DFT results

Crystal	Symmetry	Functional	Result
CsKTeS2	Cmc21	DFT (r2SCAN)	ε∞ 5.05
SbAsO3	Pca2_1	r²SCAN, on the structure from r²SCAN+rVV10	ε∞ (r2SCAN) 4.28
Li2LaAg	Cmcm	DFT (r2SCAN)	net spin moment 0.00 μ_B/atom
Sr2Ti3O8	C2/m	DFT (r2SCAN)	enthalpy of formation -3.38 eV/atom